Within r2SCAN-L, LaY<sub>2</sub>C<sub>3</sub>O<sub>9</sub>F<sub>3</sub> (No. 38) (remark: doubtful: the cell and its end members may not have kept one structure) is found to have an energy relative to the composition-weighted average of LaCO<sub>3</sub>F and YCO<sub>3</sub>F in their P-62m forms of 8.198 meV atom⁻¹.